Compound; Symmetry; Functional; E_f [eV per atom]
Mn2Ba2SbAsF2; Pmma, orthorhombic; r2SCAN meta-GGA; -2.15
Be2Pd2Y; P4/mmm, tetragonal; DFT (PBEsol); -0.59
Hg4Sb4O5Br6; P21/c; r2SCAN meta-GGA; -0.93
Ni11P4; P1, triclinic; r2SCAN meta-GGA; -0.31
Rh2MoB2; P31, trigonal; r2SCAN meta-GGA; -0.33
PbGe2S3; Cmc21, orthorhombic; vdW-DF3-opt2; -0.38
AgYSb2; P4/nmm, tetragonal; r2SCAN+rVV10; -0.72
Sn2Cs3Br9; P63mc, hexagonal; r2SCAN+rVV10; -1.39